DFT results

crystal & system & theory & remark & quadrupole interaction constant C_Q of the ⁷¹Ga nucleus [MHz] \\
\hline
a-In–Ga–Zn–O with cation ratio In:Ga:Zn = 2:1:2 & Ga atom (bonded to 4 O; to 5 O without the defect; 2.97 Å from the defect) at interstitial H (charge -1; as H on metal; nearest metals Zn at 1.8 Å, In at 1.8 Å, Zn at 3.0 Å, Ga at 3.0 Å and In at 3.0 Å) & LAK on r2SCAN geometries & such values missed their lab check; a learned potential made the glass; usually not the lowest form at this charge; includes a lasting rearrangement of the glass & -15.5 \\
amorphous ternary oxide containing indium and gallium in a mole ratio of 1 to 1 & Ga atom (bonded to 4 O; 3.00 Å from the defect) at an O vacancy holding two H (charge 0; as two H on metals; the missing O was bonded to 1 In and 2 Ga; nearest metals Ga at 1.8 Å, In at 2.1 Å, Ga at 2.9 Å, Ga at 3.0 Å and Ga at 3.3 Å) & LAK on r2SCAN geometries & such values missed their lab check; a learned potential made the glass; includes a lasting rearrangement of the glass; the sign means little, as η is near 1 & 10.2 \\